Calculated properties

At the DFT-r2SCAN level, Ti substituting for Sc at the coincidence interface of Al₃Sc(111) with N-terminated TiN(111) (solute coverage 1 atom per 0.87 nm², 1:4 coincidence cell, 0° rotation, TiN strained -3.4% and -3.4%) (remark: not checked against measurements; an idealized interface, with no sites tried inside the TiN; the conductor would break within itself first) shows a surface segregation energy of a substitutional solute from bulk Al₃Sc onto the Al₃Sc fracture surface (< 0 when bound) of -0.25 eV.